Simulation summary

Compound & Symmetry & Case & Method & Remark & Result \\
\hline
an extra In atom in amorphous CaMgSi2O6 & - & charge +3, mean over cells' lowest sites & DFT-r2SCAN & this method missed its lab check; a learned potential made the glass & distance from In to its nearest atom 2.10 Å \\
single In impurity atom in densified SiO$_2$ glass & - & charge +1 e, most stable site in each amorphous cell, cell-averaged & DFT-r2SCAN & this method missed its lab check; the glass is a bond-switching model & distance from In to its nearest atom 2.70 Å \\
SiC & P63mc & In on Si's site at the C core of the Frank partial of vacancy type, 4H polytype, Burgers vector 1/4[0001], line along ⟨11-20⟩, fault plane (0001), lowest core structure found, one defect per 12.3 Å of line & DFT-r2SCAN & - & distance from In to its nearest atom (at the core, charge -1) 2.14 Å; Löwdin charge of In (at the core, charge -1) 0.64 e; distance of its best site from the core's centre (charge -1) 2.6 Å; excess Voronoi volume of its best site in the clean core (charge -1) 10.4 % \\